Calculated properties

Compound, Case, Functional, Remark, Result
"vacant O site with H and F introduced, near the interface of amorphous Al₂O₃ on amorphous InGaZn₄O₇", "a-Al₂O₃ side of interface 1, d = 0.2 Å", HSE06 hybrid DFT, one site in one model; a nearby site is lower; a lower state of another sort isn't counted; a lower structure may be missing; not checked against measurements, binding energy (positive if bound) relative to a free H atom and a free F atom (charge +2 before and after) 7.70 eV; binding energy (positive if bound) relative to a free H atom and a free F atom (Fermi level at the VBM of amorphous InGaZn4O7) 7.70 eV; binding energy (positive if bound) relative to a free H atom and a free F atom (Fermi level at mid-gap of amorphous InGaZn4O7) 7.70 eV; binding energy (positive if bound) relative to a free H atom and a free F atom (Fermi level at the CBM of amorphous InGaZn4O7) 7.70 eV
O diffusion along the Σ13 (431)[-111] symmetric tilt grain boundary in bcc Mo, -, r2SCAN meta-GGA, this method missed its lab check, "[1̄11] diffusion activation energy, migration plus any defect formation 0.83 eV; [25̄7] diffusion activation energy, migration plus any defect formation 1.37 eV"
a free-standing (001) film of 6 cation layers cut from polar orthorhombic (Pca21) ZrO2, "polar axis c, 1×2 cell, with 2 × (OH⁻ added on the positive face and H⁺ added on the negative face), doped with 1 Sr for Zr and 1 O vacancy per 53 Å² cell, dopants in the outermost cation layer at the polarization's positive face", r2SCAN+rVV10, not checked against measurements, average effective coordination number (ECN) of strontium atoms 6.8; mean Sr–ligand bond length 2.629 Å; average net Bader charge per Sr atom 1.66 e; minimum Sr–oxygen vacancy separation 2.22 Å; mean change of the bond vectors well away from the dopants 0.02 Å
Si–O bond-breaking reaction of the SiO₂ model cluster Si(OSiH₃)F₂-OSiH₃ with HF and AcOH in water, "1 M pre-complexed etchant, +3 explicit H2O, associative route, alternative to the lowest route found", LC-ωPBE-D3(BJ)/SMD//B3LYP-D4, this method missed its lab check, ΔG‡ at 25 °C (maximum rise in G from the reactants or any prior minimum) 45.8 kJ/mol
amorphous Ga-Zn oxide (Ga:Zn = 1:5), "Zn atom (bonded to 4 O; 3.05 Å from the defect) at interstitial H (charge +1; as a hydroxyl; nearest metals Zn at 2.4 Å, Zn at 2.5 Å, Zn at 2.5 Å, Zn at 2.6 Å and Zn at 2.6 Å)", r2SCAN meta-GGA, "not checked against measurements; a learned potential made the glass; without the cell's charged background, about 0.2 eV higher per unit of positive charge; with the core hole its sign may differ", "initial-state chemical shift of the Zn 1s binding energy from its mean in the defect-free film -0.29 eV; initial-state contribution to the Zn 1s binding energy shift, referenced to the same atom with no defect present 0.01 eV"
otherwise H-covered Si(110), "band of the wag of SbH2 bonded to Si (mixed with the motion of the slab's own bonds; one mode per cell) at the reacting site after the step SbH3(g) → SbH2* + H* (at two bonded surface atoms (bare Si and bare Si)), 1.3 nm² cell", DFT (PBEsol), the product may have lower forms, harmonic vibrational frequency 494 1/cm
the gas-phase dissociation GaMe2(CH2SiMe3)⁻ → GaMe2 + CH2SiMe3⁻, -, ωB97M-V//ωB97X-D3(BJ), not checked against measurements; the ion is at best metastable, ΔE_diss(0 K) 2.39 eV
m-zirconium dioxide, "substitutional carbon impurity at the oxygen site (C_{O}), charge -1, spin 1/2, on the O site with 4 Zr at a mean 2.21 Å, about C1 symmetry, nucleus: Zr with 6 O at 2.07 to 2.32 Å and 1 C at 2.19 Å, 2.19 Å from the atom with the most spin", DD-PBE0 on HSE06 geometries, this charge is never the stable one; the isotropic part lacks core polarization, axial hyperfine parameter b of ⁹¹Zr (defined by A∥ = a + 2b) -7.33 MHz
"loss of one H atom from adsorbed CH₃CH₂OH to the Ir(111) surface, leaving CH₃CH₂O* and H*, at a fluorine precoverage of 11.6 atoms per nm²", supercell area of 1.03 nm², rev-vdW-DF2, not checked against measurements, reaction energy with each species adsorbed separately 0.71 eV
uptake of one C₂H₂O₄ molecule by [NbO(OH)₃(H₂O)₂](aq) to produce [NbO(C₂O₄)(OH)(H₂O)₂](aq) with loss of 2 H₂O, "ligand, in any protonation state: oxalate", DLPNO-CCSD(T)/CBS//B3LYP-D4 plus ωB97M-V/SMD solvation with no outer waters, "not checked against measurements, and ωB97M-V/SMD's mean absolute error on binding constants is 8.1 log units", log Keq at 25 °C 9.8
bare α-Al2O3(0001), "C atom (in C2H5Al; bonded to 2 H, C and Al) of reacted AlEt3 (split into C2H5Al (on O) and 2 × C2H5 (on Al)), coverage 0.73 per nm²", HSE06 ΔSCF on r2SCAN+rVV10 geometries, not checked against measurements; other products may be lower, "C 1s CLS (ref. C bonded to 2 H, C and Al in AlEt3 gas) -1.27 eV"
bare GaN(10-10), "etch step *GaCl + Cl2(g) → *GaCl-Cl + Cl (on 1 N) (Cl2 splitting its Cl-Cl bond; once the site has reacted with 1 Cl2), 0.99 nm² cell", r2SCAN+rVV10, the saddle covers only a later part of the step, "zero-point vibrational energy correction to the reaction barrier from the path's starting geometry -0.01 eV; zero-point energy correction to the transition-state energy, relative to the separated reactants 0.02 eV"
wurtzite Ga₀.₇₅Sc₀.₂₅N with 8.33% La on the cation sublattice, "unstressed, disorder represented by a single Ga₃₂Sc₁₂La₄N₄₈ quasirandom cell", DFT-LDA, not checked against measurements, static relative permittivity εr normal to c at constant strain 12.33; clamped static relative permittivity along the c axis 15.80
N₂_i molecule in a-In-Ga-Zn-O at an In:Ga:Zn atomic ratio of 1:2:1, "vs. gas-phase N₂, Fermi level set to the CB edge, site by a void, relaxed structure for q = 0: N₂ molecule, zero metal coordination on each N", DD-PBE0, a learned potential made the glass; not checked against measurements; without dispersion; one site in one model, defect formation energy E^f[X^q] for q = 0 0.82 eV
the gas-phase dissociation CoCl2(NCMe) → CoCl2 + MeCN, NCMe: acetonitrile, PBE0-D3(BJ)//ωB97X-D3(BJ), not checked against measurements, 0 K bond dissociation energy 0.91 eV
amorphous InGaZnO4 (cooled at 270 K/ps), "random atom, defect-free", LAK ΔSCF on r2SCAN geometries, not checked against measurements; a learned potential made the glass, "O 1s BE shift vs. the defect-free film's O mean (average of the 7 sites with 1 In, 1 Ga, and 2 Zn nearest neighbors) 0.20 eV; relative O 1s binding energy (O mean in the defect-free film set to zero), mean across the 3 sites with 1 In + 2 Zn coordination -0.89 eV; relative O 1s binding energy (O mean in the defect-free film set to zero), mean across the 5 sites with 1 In + 3 Zn coordination -0.07 eV; Zn 2p core-level shift (CLS) averaged over 16 sites and referenced to the mean Zn binding energy in the defect-free film -0.05 eV; minimum ΔEB(Zn 2p) over 16 sites, referenced to the mean for Zn in the defect-free film -0.54 eV; Zn 2p BE shift vs. the defect-free film's Zn mean (highest of 16 sites) 0.57 eV"